[PBE+D3(BJ)] InAl3Ga2N6 (space group Cm), Pb substituting for In, 1 in 4 (remark: doubtful: the moment doesn't fit the electron count, so bands are partly filled on this k-mesh): theoretical widest band gap in the vicinity of the Fermi level = 1.423 eV, theoretical HOMO-LUMO gap = 0.000 eV
[rev-vdW-DF2] ordered MoS0.5Se1.5 (space group P3m1, trigonal): theoretical widest band gap in the vicinity of the Fermi level = 0.760 eV, theoretical HOMO-LUMO gap = 0.760 eV
[DFT (PBEsol)] ordered Ga0.5Al0.5N (space group C222, orthorhombic), neutral point defect N_i, -1.5% biaxial strain in the (110) plane (cubic {100}), 32-atom supercell: theoretical widest band gap in the vicinity of the Fermi level = 1.303 eV, theoretical HOMO-LUMO gap = 0.281 eV
[WC] CrAsBr (space group R3m, rhombohedral): theoretical widest band gap in the vicinity of the Fermi level = 0.258 eV, theoretical HOMO-LUMO gap = 0.258 eV